* PbZrO3 (lead zirconium oxide) (space group Pm-3m, #221), at 5 gigapascals: rVV10 incompressibility 180 GPa [measured: PbZrO3 (Pbam) at ambient pressure: bulk modulus = 102 GPa]
* CaGe2HfMg (space group Cmmm, #65), +2% equibiaxial strain in (001): MACE-MPA-0 (machine-learned potential) V/N 21.4 Å3/atom